compound & space group & method & remark & energy of mixing ΔE$_{mix}$ (reference states: ZrC and HfC, both in space group Fm$\bar{3}$m) [meV per atom] \\
\hline
ZrHfC$_{2}$ & No. 123 & r²SCAN & doubtful: it includes the strain energy of another functional's geometry & 3.072 \\